Calculated properties

Formula, Space group, Theory, Debye temperature from elastic constants [K], experimental value
I4KRb2Tl, P2/m, DFT (PBEsol), 109.4, -
AlGa2InSb4, Amm2, PET-OMat-S (machine-learned potential), 229.4, -
GePb2Sn, P-4m2, DFT (PBEsol), 151.9, -
AlCo2Ta, P4/mmm, DFT (PBEsol), 433.1, -
LaGaCO, R-3m, DFT (PBEsol), 443.6, -
Nb3Au, P4/mmm, DFT (PBEsol), 282.8, "Nb3Au (A15, Pm-3n): Debye temperature 280 K (calorimetric)"
Sn5PbSiO8, Imm2, MACE-MPA-0+D3(BJ) (machine-learned potential), 173.1, -
CGe3Pb2Sn2, Pmm2, r2SCAN meta-GGA, 226.7, -
AsBaO6V, P312, DFT (PBEsol), 406.5, -
Mg6S3Se2Te, P1, DFT (PBEsol), 266.3, -
N4O2TiZr3, Cm, DFT (PBEsol), 559.1, -
Au5Ni, Cmmm, DFT (PBEsol), 164.2, -
Cs2N2Te, R-3m, BEEF-vdW, 126.6, -
Br6Li2PRb, R-3, optB88-vdW, 174.1, -
Ag2In2Mg2Se5Te, P1, DFT (PBEsol), 179.8, -
Al4AsP3, Amm2, GFN1-xTB (tight binding), 436.3, -